According to PBEsol, Sb_Sn (site 2 of 2) in a sheet of ordered Sn₀.₇₅Si₀.₂₅S₂ (1 of 6 replaced) has a substitution energy of 1.0 eV.

At the r²SCAN level, an ordered Al₀.₂Sc₀.₈N(100) slab in I4/m (3.5 Å thick film) shows a CBM depth below vacuum of 2.2 eV.

In the lab, MgFe2O4 (Fd-3m) shows a = 8.395 Å (spinel). According to PBEsol, spinel MgFe₂O₄ (remark: not the ground state) has a mean nearest-neighbour distance of 1.988 Å, a unit-cell parameter a of 8.431 Å and a mean interatomic distance between magnesium and its 4 nearest neighbouring atoms of 1.973 Å.

In the lab, Si3N4 (amorphous) shows an electron affinity of 2 eV. According to PBEsol+D3(BJ), a β-Si₃N₄(0001) slab (5.8 Å thick film) has a CBM depth below vacuum of 3.8 eV.

At the PBE level, an atomically thin sheet of WMoSe₃S (remark: doubtful) shows a CBM depth below vacuum of 3.6 eV.

At the PBEsol level, Li4AlTaO6 in Amm2 shows a lowest q = 0 optical phonon frequency ν_opt (minus sign if imaginary) of 147.0 cm^-1 and an average ε∞ of 3.347.

According to PBE, a TaIrSi(010) slab in Pnma (5.7 Å thick film) has a γ_surf of 2.8 J/m2.

Experimentally, TaAl3 (phase not stated) has a work function of 3 eV (1500 K, approximate). According to LDA, a D022 TaAl₃(100) slab in I4/mmm (7.7 Å thick film) has an E_vac − EF of 4.6 eV.

According to PBEsol, Bi_Sb in costibite CoSbS (1 of 8 replaced) has an electronic DOS in a window of about ±0.4 eV centered on the Fermi energy of 0.294 states/eV per atom.

At the PBEsol level, ordered AlAs₀.₄Sb₀.₆ in I4̄m2 shows a formation energy of -0.2 eV per atom.

According to PBEsol, the (11-20) surface of Mg3P2 in P-3m1 (12.4 Å film) has a mean nearest-neighbour distance of 2.555 Å, a slab thickness between the outermost nuclei of 10.52 Å and a minimum atomic pair distance r_min of 2.500 Å.

According to PBE+D3(BJ), a SnPbGe₂(112̄0) slab in R3m (8.9 Å thick film) has an E_vac − EF of 4.2 eV.